Calculated properties

| Formula | System | Functional | Remark | C_Q (e²qQ/h) of ⁶⁷Zn [MHz] |
|---|---|---|---|---|
| amorphous GaZnO_x (Ga/Zn = 1/5) | Zn atom (bonded to 4 O at 1.90 to 2.02 Å), defect-free, quenched sample 6 | r2SCAN with semicore states | such values missed their lab check; a learned potential made the glass | 18.9 |
| amorphous Ga-Zn oxide (Ga:Zn = 1:2) | Zn atom (bonded to 4 O at 1.91 to 2.11 Å), defect-free, quenched sample 4 | r2SCAN with semicore states | such values missed their lab check; a learned potential made the glass | 25.0 |
| amorphous GaZnO_x (Ga/Zn = 1/1) | Zn atom (bonded to 5 O; to 4 O without the defect; 3.97 Å from the defect) at interstitial H (charge -1; as a hydroxyl; nearest metals Zn at 2.2 Å, Zn at 2.4 Å, Ga at 2.5 Å, Ga at 3.0 Å and Ga at 3.0 Å) | HSE06 on r2SCAN geometries | such values missed their lab check; a learned potential made the glass; metals trap two of the electrons; includes a lasting rearrangement of the glass | 17.0 |